Simulation summary

At the HSE06 level, a Si dangling bond (backed by three O) near the interface of SiO2 on Si(001) (model 2) (2.6 Å into the amorphous SiO2 from interface 1, total charge 0, reaction: Si-H + NH3 → Si-NH2 + H2) (remark: one path at one site in one model; an end point may not be fully relaxed; more than one step, with one saddle converged; not checked against measurements) shows a forward barrier of 2.18 eV and a reverse barrier of 2.31 eV.
According to r²SCAN, an unsaturated bond on a C atom bonded to three Si atoms, close to the interface of SiO2 on the polar faces of 4H-SiC, model 2 (0.8 Å into the 4H-SiC from interface 2, the C face, (000-1), of 4H-SiC against SiO2, total charge 0, reaction: C• + H2 → C-H + H) (remark: one path at one site in one model; the same calculation in HSE06 missed its lab check) has a forward barrier of 0.81 eV, a reverse barrier of 0.61 eV and a reaction energy (final less initial state) of 0.20 eV.